Simulation summary

Compound & Space group & Case & Method & Remark & Result \\
\hline
AuCd$_5$ intermetallic & No. 189 & - & DFT (PBEsol) & - & bulk modulus 81 GPa \\
Ti$_3$LiAl$_2$ intermetallic & No. 65 & at the lattice parameters of Ti$_3$ZnAl$_2$ & DFT-LDA & - & density of states within about 0.2 eV of the Fermi level 1.057 states/eV per atom \\
cobalt diboride & No. 59 & - & DFT-LDA & - & density of states within about 0.2 eV of the Fermi level 0.639 states/eV per atom \\
LaNi$_2$Ga$_5$ intermetallic & No. 71 & - & DFT (PBEsol) & - & density of states within about 0.4 eV of the Fermi level 0.351 states/eV per atom; shear modulus (Hill average) 55.15 GPa; Young's modulus (Hill average) 140.2 GPa; highest zone-centre vibration of the computed cell 322.9 cm⁻¹; Poisson's ratio (Hill average) 0.271; longitudinal speed of sound in a polycrystal 4.802 km/s \\
Pd4Sn & Cmmm & - & PET-OMat-S (machine-learned potential) & - & shear modulus (Hill average) 37.83 GPa; Young's modulus (Hill average) 103.5 GPa; Poisson's ratio (Hill average) 0.368; longitudinal speed of sound in a polycrystal 4.231 km/s; transverse speed of sound in a polycrystal 1.935 km/s; elastic Debye temperature 248.2 K \\
Mg$_3$GaN (magnesium gallium nitride) & No. 221 & - & HSE06 hybrid DFT & - & density of states within about 0.2 eV of the Fermi level 0.256 states/eV per atom \\
CuAl$_4$Si (copper aluminum silicide) & No. 141 & - & DFT (PBEsol) & - & bulk modulus 90 GPa \\
PbCd3S4 & I-42m & - & DFT-LDA & - & formation energy -0.58 eV/atom \\
ordered Hf$_{0.5}$Zr$_{0.5}$SSe & No. 8 & +3% strain along the [010] axis, no transverse cell relaxation & MN12-SX & - & calculated band gap 1.62 eV \\
Ag$_2$Li$_2$KNBr$_2$ & No. 166 & - & r2SCAN meta-GGA & - & formation energy -0.60 eV/atom \\
K$_2$CdZrO$_4$ (potassium cadmium zirconium oxide) & No. 82 & - & DFT (PBEsol) & - & lowest optical phonon at the zone centre (negative if imaginary) 84.01 cm⁻¹; mean electronic relative permittivity 3.267; long-wavelength refractive index (mean over directions) 1.808; birefringence (extraordinary less ordinary index) -0.021 \\
ordered Mg$_{1.5}$Cd$_{0.5}$OS & No. 5 & at the lattice parameters of Mg$_3$ZnO$_2$S$_2$ & r2SCAN meta-GGA & - & mean distance to the nearest neighbour 2.087 Å; mean distance from the Cd site to its 2 nearest neighbours 2.191 Å \\
LuAuGe (lutetium gold germanide) & No. 186 & under uniaxial strain of -1% in the [1$\bar{1}$00] direction & HSE06 hybrid DFT & - & calculated band gap 0.00 eV \\
LuIrF$_6$ (lutetium iridium fluoride) & No. 148 & - & r2SCAN meta-GGA & - & bulk modulus 19 GPa \\
Sc$_2$Au$_3$Zn intermetallic & No. 164 & - & DFT (PBEsol) & - & resistivity times mean free path, ρλ (along c) 9.740 10⁻¹⁶ Ω m² \\
Ba2ScTiO6 & Fm-3m & - & DFT (PBEsol) & - & formation energy -3.12 eV/atom \\
L12 MnNi3 & Pm-3m & - & r2SCAN meta-GGA & without LO-TO splitting & highest zone-center phonon frequency 299 cm-1 \\
ordered Sc$_{0.75}$In$_{0.25}$N & No. 139 & under uniaxial strain of -2% in the [001] direction & r2SCAN meta-GGA & - & energy relative to the unstrained cell 4.889 meV/atom; uniaxial stress, positive in tension -6.608 GPa \\
Ta$_2$VMo intermetallic & No. 225 & - & GW (G0W0@PBEsol) & - & calculated band gap 0.00 eV \\
As2Sb2S3 & R-3m & - & HISS & - & calculated band gap 0.00 eV \\
Ag4SeS3 & Pm & - & r2SCAN meta-GGA & - & density of states within about 0.4 eV of the Fermi level 0.356 states/eV per atom; highest zone-centre vibration of the computed cell 293.5 cm⁻¹ \\
SnCdPAs & No. 160 & - & r2SCAN-L & - & density of states within about 0.2 eV of the Fermi level 0.069 states/eV per atom \\
anatase titanium(IV) oxide & No. 141 & -0.8% equibiaxial strain in (001) & DFT (PBEsol) & - & energy relative to the unstrained cell 1.324 meV/atom; mean in-plane stress, positive in tension -2.205 GPa \\
Sn$_2$Pb$_5$Si (tin lead silicide) & No. 156 & - & PET-OMat-S (machine-learned potential) & - & formation energy 0.29 eV/atom \\